First-principles data

Q: What does DFT (PBEsol) give for CdB2O4 (Cccm, No. 66) (-0.8% [100] uniaxial strain)?
A: The elastic strain energy is 0.838 meV/atom and the uniaxial stress (tension positive) is -3.585 GPa.

Task: estimate the PET-OMAD-S (machine-learned potential) result for SnGeSi (P-3m1, No. 164) ((0001)-plane biaxial strain: +4.5%, cell clamped out of plane).
Answer: elastic strain energy 40.42 meV/atom and average in-plane stress (tensile positive) 5.118 GPa